DFT results

r²SCAN gives AgCd3 (P-6m2) a magnetic moment per atom of 0.0 μ_B/atom.

GGA-PBEsol gives TiPdSn (P-4m2) a magnetic moment per atom of 0.0 μ_B/atom.

r²SCAN predicts that NbIr2B2 (R3m) has a magnetic moment per atom of 0.0 μ_B/atom.

r²SCAN gives Rb3ReO5 (P2_12_12_1) a magnetic moment per atom of 0.0 μ_B/atom.

HSE gives CeHfO4 (P-4m2) a magnetic moment per atom of 0.0 μ_B/atom.

r²SCAN gives FeTi6SbO16 (C2/m) a magnetic moment per atom of 0.0 μ_B/atom.

HSE predicts that CuHg2AlTe4 (P2221) has a magnetic moment per atom of 0.0 μ_B/atom.

r²SCAN gives Ca4ZnSi7 (P-6m2) a magnetic moment per atom of 0.0 μ_B/atom.

GGA-PBEsol gives ScTi2N3 (Immm) a magnetic moment per atom of 0.0 μ_B/atom.

r²SCAN+rVV10 predicts that PdSbAs (P2_13) has a magnetic moment per atom of 0.0 μ_B/atom.

r²SCAN gives Ag2Hg (Immm) a magnetic moment per atom of 0.0 μ_B/atom.

r²SCAN gives Tl2HgS2 (Pnnm) a magnetic moment per atom of 0.0 μ_B/atom.